compound & space group & system & experimental value & method & remark & result \\
\hline
Sc₂GaP & Cmcm & - & - & PET-OMat-S (machine-learned potential) & - & bulk modulus 83 GPa \\
Ti₂NbAl₃ & P6̄m2 & - & - & MACE-MPA-0 (machine-learned potential) & - & elastic tensor component C44 83.39 GPa; VRH Poisson's ratio 0.344; longitudinal sound velocity vl (polycrystalline) 6.569 km/s; vt (polycrystal) 3.207 km/s; θD^el 419.0 K \\
zinc-blende gallium mononitride & - & +2.25% uniaxial strain along [111] & unstrained GaN (zincblende, F-43m): band gap 3.24 eV (300 K, direct) & PBEsol+D3 & - & theoretical energy gap 1.59 eV \\
LiZn₂ScO₄ & I4̄2m & - & - & AM05 & - & average volume per atom 12.0 Å^3/atom \\
NbCu₄ & I4/m & - & - & HSE06 & - & E_form 0.18 eV atom⁻¹ \\
CsTlIn₂Cl₄ & P2/m & - & - & MS2 & doubtful & orientationally averaged effective hole mass (harmonic average) 1.574 mₑ \\
SbRh₃ & Pm3̄m & -1.2% biaxial strain in the (001) plane & - & PBEsol+SOC & - & wavenumber of the lowest-lying optical phonon at the Brillouin zone centre (negative if imaginary) 120.8 cm^-1 \\
Zr₃SeTe₅ & P3m1 & -0.8% biaxial strain in the (0001) plane & - & rVV10 & - & wavenumber of the lowest-lying optical phonon at the Brillouin zone centre (negative if imaginary) 20.84 cm^-1 \\